- CsRbTeF6 in P3, neutral F vacancy (4-fold site), 27-atom cell, from the pure elements: GGA-PBEsol formation enthalpy 3.97 eV
- MoS3SeW in P-3m1, As incorporated on the Se sublattice (AsSe), substituted fraction x = 1/6: r2SCAN+D3(BJ)-ATM substitution energy 1.55 eV
- Hf2MoPd in Fm-3m, (110) surface, 11.5 Å film: r²SCAN calculated bandgap 0.00 eV
- Y3MnAl3Si2 in P-62m, (10-10) surface, 17.7 Å film: HSE03 (remark: not the ground state; doubtful) vacuum work function 2.92 eV
- NiPt3Si4Zr2 in P-4m2, neutral Pt vacancy defect (VPt) (5-fold site), 40-atom host supercell, chemical potentials taken from the elemental phases: WC (remark: doubtful: it includes the strain energy of another functional's geometry) formation enthalpy 3.23 eV
- Ga2In2Mg7(100) in C2/m, 3.4 Å thin film: GGA-PBEsol mean density of states in a window of roughly ±0.2 eV centred on E_F 0.653 states/eV per atom
- Co4Ge4Ti3Zr in Cm: HSE cell volume per atom 14.1 Å^3/atom
- BiInS, free-standing 2D crystal: GGA-PBEsol valence band maximum below the vacuum level 4.70 eV
- Ca3Pt4Zn7 in P-1, La substituting for Ca (18-fold site), 1 in 6: HSE substitution energy -0.87 eV
- GeRh5Sc6 in Immm, neutral Rh vacancy defect (VRh) (site 3 of 3), periodic cell with 24 atoms: GGA-PBEsol mean density of states in a window of roughly ±0.4 eV centred on E_F 0.556 states/eV per atom
- Mg5NiPRh5 in P1, far configuration: r²SCAN (remark: doubtful: the reference from which the result counts may be unsound) pair binding energy (negative = bound) 0.112 eV
- Ni2CuAl in I4/mmm: MACE-MPA-0 (machine-learned potential) (remark: without LO-TO splitting) highest phonon wavenumber at q = 0 (without LO–TO splitting) 297 1/cm
- CdHgS3Zn in Pmm2, neutral antisite Zn on the S sublattice (ZnS) (next to 1 Cd, 2 Hg and 1 Zn), 24-atom host supercell, chemical potentials taken from the elemental phases: r²SCAN formation enthalpy 3.47 eV
- Sn3GeSi2 in Cm, neutral Sn vacancy (site 3 of 6), 36-atom cell, from the pure elements: HSE (remark: doubtful: it includes the strain energy of another functional's geometry) formation enthalpy 2.69 eV
- Hf4In5Zn2 in P2/m: HSE mean density of states in a window of roughly ±0.4 eV centred on E_F 0.286 states/eV per atom, Hill-averaged shear modulus G_H 61.62 GPa, Young's modulus (Voigt–Reuss–Hill average) 153.2 GPa, highest Γ-point phonon frequency of the simulation cell 207.9 1/cm, Poisson's ratio ν_H in the Hill approximation 0.243, longitudinal wave velocity of the polycrystalline aggregate 4.176 km/s
- CCrNW(11-20) in P3m1, 8.4 Å thin film: optB86b-vdW vacuum work function 4.85 eV
- SrNiGeN in P4/nmm, (100) surface, 3.8 Å film: GGA-PBEsol surface energy per unit area 1.16 J/m2
- RuRhCoAl in P3m1, (11-20) surface, 4.1 Å film: HISS vacuum work function 4.45 eV
- Hf2InN(11-20) in R3m, 9.6 Å thin film: TASK calculated bandgap 0.00 eV
- Ca2Pd9Sb4 in P-3m1, neutral interstitial Pd (Pd_i), periodic cell with 45 atoms: r²SCAN mean density of states in a window of roughly ±0.4 eV centred on E_F 0.456 states/eV per atom
- AsSb3Se8 in Cm: HSE06+D3(BJ) (remark: doubtful: it includes the strain energy of another functional's geometry) enthalpy of mixing ΔH_mix from the C2/m end members AsSe2 and SbSe2 8.935 meV/atom
- NbTi(110) in P4/mmm, 9.7 Å thin film: PET-OMAD-S (machine-learned potential) surface energy per unit area 1.84 J/m2
- Ba2MgGa3Al4 in P-4m2, neutral Ga vacancy (5-fold site), 30-atom cell: GGA-PBEsol mean density of states in a window of roughly ±0.4 eV centred on E_F 0.365 states/eV per atom
- BeP2Rb4 in R-3m: sX-LDA calculated bandgap 1.02 eV
- Rh2Ga5 in P-1, neutral Ga-on-Rh antisite, 28-atom cell, Rh-rich: r²SCAN formation enthalpy 3.61 eV
- Ba2GeTe5 in Cm, neutral Ge vacancy defect (VGe), periodic cell with 32 atoms: r²SCAN mean density of states in a window of roughly ±0.4 eV centred on E_F 0.183 states/eV per atom
- EuNiSi2(001) in Cmcm, 6.0 Å thin film: GGA-PBEsol (remark: not the ground state) surface energy per unit area 1.52 J/m2
- V3GaN in Cmcm, neutral V vacancy (site 2 of 2), 30-atom cell: HSE mean density of states in a window of roughly ±0.4 eV centred on E_F 0.442 states/eV per atom
- α-PbO2 in Pbcn, Al substituting for Pb, 1 in 8: M06-SX calculated widest band gap in the vicinity of the Fermi level 1.113 eV, calculated highest occupied to lowest unoccupied eigenvalue gap 1.113 eV, total spin magnetic moment of the cell 1 μ_B, largest local magnetic moment (spin contribution) 0.469 μ_B; vs experiment: undoped PbO2 (β, P42/mnm): optical gap 1.7 eV
- Pb2SnS3 in Immm, (001) surface, 12.4 Å film: TASK valence band maximum below the vacuum level 3.76 eV
- IrPt2Ti in P4/mmm: TM mean density of states in a window of roughly ±0.4 eV centred on E_F 0.509 states/eV per atom
- Ga2In3MgO8 in Imm2: r2SCAN+D3(BJ) (remark: doubtful: it includes the strain energy of another functional's geometry) ΔH_f -2.02 eV per atom